Simulation summary

When rhombohedral BiGaIn$_2$O$_6$ in R3, #146 is calculated with MACE-MPA-0 (machine-learned potential) (remark: without LO-TO splitting), the highest-frequency Γ mode without LO–TO splitting is 560 cm^-1.

When BaZnSeTe in R3m is calculated with PET-OMat-S (machine-learned potential), the formation energy from the elements is -1.0 eV atom⁻¹.